Relaxed structures from a DFT study of interstitial Na at the Lomer edge dislocation in Si (Fd-3m)

They can include metastable forms and reference structures, such as a clean host or a free molecule. Learned potentials proposed many of the starting structures, and made any amorphous part.

The defect in the dipole's cell (NaSi560, net moment 1 μB), relaxed in r2SCAN:
561
Lattice="19.118 -19.3038 -1.9265 19.1181 19.3038 1.9234 0 0 15.3992" pbc="T T T"
Si 19.201 -17.249 -0.003
Si 21.218 -15.868 -0.003
Si 17.393 -15.84 -0.003
Si 15.895 -11.676 -0.003
Si 19.63 -11.74 -0.004
Si 23.47 -11.737 -0.004
Si 12.126 -11.549 -0.003
Si 25.451 -10.376 -0.005
Si 10.192 -10.287 -0.002
Si 14.052 -10.288 -0.002
Si 17.786 -10.317 -0.002
Si 21.554 -10.348 -0.004
Si 8.274 -6.469 -0.001
Si 12.118 -6.468 -0.001
Si 15.831 -6.305 -0.001
Si 19.535 -6.194 -0.003
Si 23.398 -6.17 -0.003
Si 27.348 -6.042 -0.004
Si 31.272 -6.04 -0.003
Si 10.196 -5.236 -0.001
Si 6.491 -5.021 -0.001
Si 13.902 -5.019 -0.001
Si 17.585 -4.813 -0.002
Si 21.4 -4.805 -0.003
Si 25.29 -4.743 -0.004
Si 33.333 -4.741 -0.004
Si 29.31 -4.579 -0.006
Si 9.008 -1.244 -0.001
Si 11.39 -1.242 -0.001
Si 5.413 -0.765 -0.001
Si 14.984 -0.764 -0.002
Si 1.541 -0.709 -0.001
Si 18.849 -0.711 -0.002
Si 22.714 -0.674 -0.004
Si 35.904 -0.666 -0.005
Si 26.652 -0.549 -0.004
Si 31.961 -0.544 -0.005
Si 18.851 -18.591 1.922
Si 17.581 -14.483 1.921
Si 21.396 -14.497 1.922
Si 19.534 -13.106 1.922
Si 23.398 -13.139 1.921
Si 15.829 -12.988 1.923
Si 10.194 -9.007 1.923
Si 14.052 -9.005 1.923
Si 17.786 -8.981 1.923
Si 21.552 -8.959 1.921
Si 25.447 -8.943 1.919
Si 29.311 -8.934 1.92
Si 8.261 -7.744 1.924
Si 12.127 -7.743 1.923
Si 15.897 -7.619 1.923
Si 19.632 -7.562 1.922
Si 23.471 -7.575 1.918
Si 27.374 -7.496 1.915
Si 10.198 -3.99 1.924
Si 6.586 -3.72 1.924
Si 13.811 -3.718 1.924
Si 17.395 -3.457 1.922
Si 21.216 -3.436 1.921
Si 25.157 -3.343 1.92
Si 33.462 -3.341 1.921
Si 29.307 -3.114 1.919
Si 8.509 -2.476 1.923
Si 11.887 -2.476 1.924
Si 4.987 -2.098 1.924
Si 15.41 -2.096 1.923
Si 19.205 -2.053 1.923
Si 23.058 -2.024 1.921
Si 35.568 -2.02 1.92
Si 27.056 -1.898 1.92
Si 31.562 -1.897 1.92
Si 7.943 1.894 1.924
Si 12.451 1.895 1.924
Si 3.94 2.02 1.924
Si 16.445 2.024 1.923
Si 20.297 2.056 1.922
Si 24.088 2.101 1.919
Si 34.524 2.103 1.917
Si 27.608 2.51 1.877
Si 31.005 2.51 1.878
Si 10.198 3.108 1.924
Si 6.047 3.34 1.923
Si 14.345 3.342 1.924
Si 18.287 3.437 1.924
Si 22.105 3.463 1.923
Si 25.676 3.734 1.917
Si 32.936 3.736 1.917
Si 29.306 4.012 1.915
Si 8.259 7.478 1.923
Si 12.13 7.48 1.923
Si 16.034 7.568 1.923
Si 19.873 7.565 1.923
Si 23.607 7.627 1.922
Si 27.376 7.754 1.921
Si 10.195 8.921 1.922
Si 14.056 8.929 1.922
Si 17.95 8.957 1.923
Si 21.717 8.987 1.923
Si 25.451 9.014 1.922
Si 23.68 12.997 1.923
Si 16.108 13.137 1.924
Si 19.974 13.111 1.924
Si 18.109 14.498 1.923
Si 21.926 14.489 1.923
Si 19.2 -17.249 3.848
Si 21.218 -15.867 3.847
Si 17.395 -15.837 3.847
Si 15.895 -11.676 3.848
Si 19.63 -11.74 3.847
Si 23.471 -11.737 3.846
Si 12.126 -11.55 3.848
Si 25.451 -10.376 3.846
Si 10.192 -10.287 3.849
Si 14.051 -10.289 3.848
Si 17.786 -10.317 3.848
Si 21.555 -10.348 3.846
Si 8.275 -6.47 3.849
Si 12.118 -6.468 3.848
Si 15.83 -6.306 3.848
Si 19.533 -6.196 3.846
Si 23.391 -6.177 3.843
Si 27.34 -6.058 3.842
Si 31.28 -6.056 3.842
Si 10.196 -5.236 3.849
Si 6.491 -5.021 3.849
Si 13.902 -5.02 3.848
Si 17.583 -4.813 3.847
Si 21.397 -4.807 3.845
Si 25.284 -4.754 3.836
Si 33.339 -4.752 3.836
Si 29.31 -4.615 3.817
Si 9.008 -1.243 3.848
Si 11.39 -1.242 3.849
Si 5.413 -0.765 3.849
Si 14.984 -0.764 3.848
Si 1.542 -0.709 3.848
Si 18.849 -0.711 3.847
Si 22.713 -0.674 3.844
Si 35.905 -0.666 3.843
Si 26.649 -0.542 3.84
Si 31.963 -0.537 3.84
Si 7.549 0.544 3.849
Si 12.848 0.547 3.849
Si 3.606 0.668 3.849
Si 16.788 0.675 3.848
Si 20.654 0.716 3.847
Si 24.511 0.775 3.849
Si 34.103 0.775 3.847
Si 28.087 1.297 3.804
Si 30.522 1.299 3.805
Si 10.196 4.57 3.848
Si 6.172 4.738 3.848
Si 14.217 4.739 3.849
Si 18.106 4.806 3.848
Si 21.917 4.819 3.847
Si 25.6 5.032 3.846
Si 33.016 5.033 3.845
Si 29.308 5.252 3.845
Si 8.235 6.032 3.848
Si 12.157 6.034 3.848
Si 16.107 6.169 3.849
Si 19.967 6.199 3.848
Si 23.669 6.315 3.847
Si 27.383 6.48 3.846
Si 31.232 6.481 3.845
Si 17.953 10.346 3.848
Si 21.721 10.323 3.848
Si 25.455 10.298 3.848
Si 14.058 10.362 3.846
Si 16.035 11.73 3.846
Si 19.875 11.742 3.848
Si 23.61 11.684 3.847
Si 12.133 11.809 3.842
Si 22.118 15.845 3.848
Si 18.292 15.868 3.848
Si 20.309 17.251 3.847
Si 18.851 -18.591 5.773
Si 17.581 -14.483 5.773
Si 21.396 -14.497 5.772
Si 19.534 -13.106 5.772
Si 23.398 -13.139 5.772
Si 15.829 -12.988 5.773
Si 10.194 -9.007 5.774
Si 14.052 -9.005 5.773
Si 17.786 -8.981 5.773
Si 21.553 -8.958 5.772
Si 25.448 -8.942 5.772
Si 29.311 -8.936 5.772
Si 8.261 -7.744 5.774
Si 12.127 -7.743 5.773
Si 15.897 -7.619 5.773
Si 19.632 -7.562 5.772
Si 23.473 -7.574 5.771
Si 27.376 -7.496 5.771
Si 10.197 -3.991 5.774
Si 6.587 -3.72 5.774
Si 13.81 -3.718 5.773
Si 17.391 -3.458 5.772
Si 21.204 -3.44 5.771
Si 25.103 -3.379 5.771
Si 33.516 -3.376 5.772
Si 29.306 -3.226 5.771
Si 8.509 -2.476 5.773
Si 11.886 -2.476 5.774
Si 4.99 -2.098 5.774
Si 15.408 -2.096 5.773
Si 19.199 -2.053 5.773
Si 23.038 -2.022 5.772
Si 35.589 -2.018 5.771
Si 26.977 -1.941 5.772
Si 31.64 -1.939 5.772
Na 29.304 -0.35 5.771
Si 7.943 1.894 5.774
Si 12.451 1.895 5.774
Si 3.94 2.021 5.774
Si 16.446 2.025 5.773
Si 20.297 2.056 5.773
Si 24.086 2.106 5.773
Si 34.525 2.107 5.771
Si 27.612 2.502 5.772
Si 31.001 2.502 5.772
Si 10.198 3.108 5.774
Si 6.047 3.341 5.773
Si 14.345 3.343 5.774
Si 18.287 3.438 5.774
Si 22.103 3.466 5.774
Si 25.68 3.732 5.772
Si 32.932 3.733 5.772
Si 29.306 4.009 5.772
Si 8.258 7.478 5.773
Si 12.13 7.479 5.773
Si 16.034 7.568 5.774
Si 19.873 7.565 5.773
Si 23.607 7.627 5.772
Si 27.377 7.754 5.772
Si 10.195 8.92 5.772
Si 14.056 8.929 5.773
Si 17.95 8.957 5.774
Si 21.717 8.987 5.773
Si 25.451 9.014 5.773
Si 23.681 12.996 5.772
Si 16.114 13.13 5.771
Si 19.976 13.109 5.773
Si 18.112 14.497 5.772
Si 21.928 14.489 5.773
Si 19.201 -17.249 7.698
Si 21.218 -15.867 7.697
Si 17.393 -15.84 7.697
Si 15.895 -11.676 7.699
Si 19.63 -11.74 7.697
Si 23.471 -11.737 7.697
Si 12.126 -11.549 7.7
Si 25.451 -10.376 7.697
Si 10.192 -10.287 7.699
Si 14.052 -10.288 7.698
Si 17.786 -10.317 7.698
Si 21.555 -10.348 7.697
Si 8.275 -6.469 7.699
Si 12.118 -6.468 7.698
Si 15.83 -6.306 7.698
Si 19.533 -6.196 7.697
Si 23.391 -6.177 7.699
Si 27.34 -6.058 7.701
Si 31.28 -6.056 7.701
Si 10.196 -5.236 7.699
Si 6.491 -5.021 7.699
Si 13.902 -5.019 7.698
Si 17.584 -4.813 7.697
Si 21.397 -4.807 7.698
Si 25.284 -4.754 7.706
Si 33.339 -4.752 7.707
Si 29.31 -4.615 7.726
Si 9.008 -1.243 7.698
Si 11.39 -1.242 7.699
Si 5.413 -0.765 7.699
Si 14.984 -0.763 7.698
Si 1.542 -0.709 7.7
Si 18.849 -0.711 7.698
Si 22.713 -0.674 7.7
Si 35.905 -0.666 7.699
Si 26.649 -0.541 7.703
Si 31.963 -0.536 7.703
Si 7.549 0.544 7.699
Si 12.848 0.547 7.699
Si 3.606 0.668 7.699
Si 16.788 0.676 7.699
Si 20.653 0.716 7.698
Si 24.51 0.775 7.697
Si 34.103 0.775 7.695
Si 28.087 1.298 7.74
Si 30.522 1.3 7.74
Si 10.196 4.57 7.699
Si 6.172 4.738 7.698
Si 14.217 4.739 7.699
Si 18.106 4.806 7.699
Si 21.917 4.819 7.699
Si 25.6 5.032 7.698
Si 33.016 5.033 7.698
Si 29.308 5.252 7.699
Si 8.235 6.032 7.698
Si 12.157 6.034 7.699
Si 16.107 6.168 7.699
Si 19.967 6.199 7.699
Si 23.669 6.315 7.698
Si 27.383 6.48 7.698
Si 31.233 6.481 7.697
Si 17.953 10.347 7.699
Si 21.721 10.323 7.698
Si 25.455 10.298 7.698
Si 14.057 10.362 7.698
Si 16.034 11.731 7.699
Si 19.875 11.743 7.698
Si 23.61 11.684 7.697
Si 12.131 11.809 7.698
Si 22.122 15.844 7.698
Si 18.304 15.864 7.698
Si 20.315 17.252 7.697
Si 18.85 -18.593 9.623
Si 17.581 -14.484 9.623
Si 21.397 -14.497 9.622
Si 19.534 -13.107 9.622
Si 23.399 -13.139 9.622
Si 15.831 -12.986 9.625
Si 10.194 -9.006 9.623
Si 14.053 -9.004 9.623
Si 17.786 -8.98 9.622
Si 21.553 -8.958 9.623
Si 25.447 -8.943 9.624
Si 29.311 -8.934 9.623
Si 8.261 -7.744 9.624
Si 12.127 -7.743 9.623
Si 15.897 -7.618 9.623
Si 19.632 -7.561 9.622
Si 23.472 -7.575 9.625
Si 27.373 -7.496 9.628
Si 10.198 -3.99 9.623
Si 6.586 -3.72 9.624
Si 13.811 -3.718 9.623
Si 17.395 -3.457 9.622
Si 21.215 -3.436 9.622
Si 25.157 -3.343 9.622
Si 33.463 -3.341 9.623
Si 29.307 -3.114 9.624
Si 8.509 -2.476 9.623
Si 11.887 -2.476 9.624
Si 4.987 -2.098 9.624
Si 15.41 -2.096 9.623
Si 19.205 -2.053 9.623
Si 23.058 -2.024 9.624
Si 35.569 -2.02 9.623
Si 27.055 -1.898 9.623
Si 31.562 -1.897 9.623
Si 7.943 1.894 9.624
Si 12.45 1.895 9.624
Si 3.94 2.021 9.624
Si 16.445 2.025 9.623
Si 20.297 2.056 9.624
Si 24.088 2.102 9.626
Si 34.524 2.103 9.624
Si 10.198 3.108 9.624
Si 6.047 3.341 9.623
Si 14.345 3.342 9.624
Si 18.287 3.438 9.624
Si 22.104 3.463 9.624
Si 25.675 3.734 9.627
Si 32.936 3.736 9.626
Si 29.306 4.013 9.629
Si 8.258 7.478 9.623
Si 12.13 7.479 9.624
Si 16.034 7.568 9.624
Si 19.873 7.565 9.624
Si 23.607 7.627 9.623
Si 27.376 7.754 9.624
Si 10.195 8.92 9.624
Si 14.056 8.929 9.624
Si 17.95 8.957 9.624
Si 21.717 8.988 9.623
Si 25.451 9.014 9.623
Si 23.681 12.996 9.622
Si 16.114 13.129 9.626
Si 19.976 13.109 9.623
Si 18.112 14.497 9.624
Si 21.928 14.489 9.623
Si 27.608 2.511 9.667
Si 31.005 2.511 9.667
Si 19.2 -17.249 11.547
Si 21.217 -15.868 11.547
Si 17.392 -15.841 11.547
Si 15.897 -11.673 11.548
Si 19.63 -11.74 11.547
Si 23.471 -11.737 11.547
Si 12.127 -11.546 11.548
Si 25.451 -10.376 11.549
Si 10.192 -10.286 11.548
Si 14.053 -10.287 11.548
Si 17.788 -10.315 11.548
Si 21.555 -10.348 11.547
Si 8.274 -6.469 11.549
Si 12.118 -6.468 11.548
Si 15.831 -6.305 11.548
Si 19.535 -6.194 11.547
Si 23.398 -6.17 11.546
Si 27.347 -6.042 11.546
Si 31.272 -6.04 11.547
Si 10.196 -5.236 11.548
Si 6.491 -5.021 11.549
Si 13.902 -5.019 11.548
Si 17.585 -4.813 11.547
Si 21.399 -4.806 11.547
Si 25.29 -4.743 11.546
Si 33.332 -4.741 11.547
Si 29.31 -4.579 11.549
Si 9.008 -1.244 11.548
Si 11.39 -1.242 11.549
Si 5.413 -0.765 11.549
Si 14.984 -0.764 11.548
Si 1.541 -0.709 11.549
Si 18.849 -0.711 11.548
Si 22.714 -0.674 11.548
Si 35.904 -0.666 11.547
Si 26.651 -0.549 11.548
Si 31.961 -0.544 11.548
Si 7.548 0.544 11.549
Si 12.848 0.547 11.548
Si 3.605 0.667 11.549
Si 16.788 0.675 11.548
Si 20.654 0.714 11.548
Si 24.517 0.767 11.549
Si 34.097 0.767 11.546
Si 10.196 4.57 11.549
Si 6.172 4.738 11.548
Si 14.217 4.739 11.549
Si 18.106 4.806 11.549
Si 21.917 4.818 11.549
Si 8.235 6.032 11.549
Si 12.157 6.034 11.549
Si 16.107 6.169 11.549
Si 19.966 6.199 11.549
Si 23.667 6.316 11.549
Si 27.382 6.48 11.549
Si 31.234 6.481 11.548
Si 17.953 10.346 11.55
Si 21.72 10.323 11.547
Si 25.454 10.299 11.547
Si 19.875 11.743 11.548
Si 23.61 11.685 11.547
Si 22.118 15.845 11.548
Si 18.292 15.868 11.548
Si 20.309 17.251 11.548
Si 28.114 1.237 11.558
Si 30.496 1.239 11.559
Si 25.596 5.033 11.553
Si 33.02 5.034 11.552
Si 29.308 5.254 11.555
Si 14.058 10.362 11.551
Si 16.035 11.73 11.552
Si 12.133 11.81 11.554
Si 18.85 -18.593 13.472
Si 17.58 -14.484 13.471
Si 21.396 -14.498 13.471
Si 19.534 -13.108 13.471
Si 23.398 -13.14 13.471
Si 15.831 -12.987 13.471
Si 10.194 -9.006 13.473
Si 14.053 -9.003 13.473
Si 17.787 -8.98 13.473
Si 21.555 -8.956 13.471
Si 25.45 -8.938 13.471
Si 29.311 -8.93 13.471
Si 8.261 -7.744 13.474
Si 12.128 -7.743 13.473
Si 15.898 -7.618 13.473
Si 19.633 -7.561 13.472
Si 23.474 -7.571 13.471
Si 27.377 -7.487 13.471
Si 10.198 -3.99 13.473
Si 6.586 -3.72 13.473
Si 13.811 -3.718 13.473
Si 17.395 -3.457 13.472
Si 21.217 -3.436 13.471
Si 25.159 -3.344 13.471
Si 33.461 -3.342 13.472
Si 29.307 -3.112 13.471
Si 8.508 -2.476 13.473
Si 11.887 -2.476 13.474
Si 4.987 -2.098 13.474
Si 15.41 -2.096 13.472
Si 19.206 -2.053 13.472
Si 23.059 -2.024 13.472
Si 35.567 -2.021 13.471
Si 27.055 -1.899 13.471
Si 31.563 -1.897 13.471
Si 7.943 1.894 13.473
Si 12.451 1.895 13.473
Si 3.94 2.02 13.473
Si 16.445 2.024 13.473
Si 20.298 2.056 13.472
Si 24.089 2.1 13.472
Si 34.522 2.102 13.47
Si 27.614 2.485 13.471
Si 30.999 2.485 13.472
Si 10.198 3.108 13.473
Si 6.047 3.34 13.473
Si 14.345 3.342 13.474
Si 18.287 3.437 13.473
Si 22.106 3.461 13.473
Si 25.687 3.723 13.472
Si 32.925 3.725 13.471
Si 29.306 3.995 13.472
Si 8.259 7.479 13.474
Si 12.129 7.48 13.474
Si 16.033 7.569 13.475
Si 19.872 7.565 13.474
Si 23.604 7.63 13.472
Si 27.375 7.757 13.472
Si 10.195 8.921 13.475
Si 14.056 8.929 13.476
Si 17.95 8.957 13.475
Si 21.715 8.989 13.473
Si 25.449 9.016 13.473
Si 23.68 12.997 13.472
Si 16.108 13.137 13.473
Si 19.974 13.11 13.473
Si 18.109 14.498 13.473
Si 21.926 14.489 13.473
Si 7.548 0.544 15.398
Si 12.848 0.547 15.398
Si 3.605 0.667 15.398
Si 16.788 0.675 15.398
Si 20.654 0.715 15.397
Si 24.517 0.766 15.396
Si 34.097 0.767 15.394
Si 28.114 1.237 15.384
Si 30.496 1.239 15.385
Si 10.196 4.569 15.398
Si 6.172 4.738 15.398
Si 14.217 4.739 15.398
Si 18.106 4.806 15.398
Si 21.917 4.817 15.397
Si 25.597 5.033 15.391
Si 33.019 5.034 15.39
Si 29.308 5.254 15.388
Si 8.235 6.032 15.398
Si 12.157 6.034 15.398
Si 16.108 6.167 15.399
Si 19.967 6.198 15.398
Si 23.667 6.316 15.395
Si 27.382 6.48 15.395
Si 31.234 6.481 15.394
Si 17.951 10.349 15.398
Si 21.72 10.324 15.398
Si 25.454 10.299 15.397
Si 14.055 10.367 15.398
Si 16.032 11.735 15.398
Si 19.874 11.744 15.398
Si 23.609 11.685 15.397
Si 12.129 11.818 15.398
Si 22.118 15.845 15.398
Si 18.291 15.869 15.398
Si 20.308 17.251 15.397
